DFT results

crystal & system & functional & remark & result \\
\hline
SiH$_2$ on Ir(111) & - & rev-vdW-DF2 & - & net QTAIM charge on the adsorbate 0.83 e; adsorbate-induced work function change, one adsorbate per 1.03 nm² -0.16 eV; highest harmonic vibrational frequency of the adsorbate 2090 cm⁻¹ \\
one extra H2O molecule (intact or dissociated into two OH groups) in amorphous In-Ga-Zn-O (In:Ga:Zn = 5:1:6) & at a site beside a void where it rests at charge 0 as a whole molecule, with O bonded to Zn at 2.05 Å, Zn at 2.29 Å, Fermi level at the conduction band minimum, against water vapour & HISS & a learned potential made the glass; not checked against measurements, and a related check on crystals missed; without dispersion; one site in one model & formation energy of the defect in the 0 charge state -1.12 eV \\
cleavage of hydrogen from surface-bound Ni(CH$_2$CHCH$_2$), with Ni(CH$_2$CCH$_2$) and H both staying adsorbed, on NiSi$_2$(111) terminated by silicon & - & RPBE//rev-vdW-DF2 & this method puts whole depositions too far uphill & reaction energy with each species adsorbed separately 0.88 eV \\
an intermediate of the gas-phase ligand exchange Cu(iPr-amd) + Al(CH3)3 → Cu(CH3) + Al(iPr-amd)(CH3)2 & singlet, with both the old and the new bonds; iPr-amd: N,N'-diisopropylacetamidinate & ωB97M-V//ωB97X-D3(BJ) & not checked against measurements & 298 K enthalpy referenced to the isolated reactants -226.0 kJ mol⁻¹ \\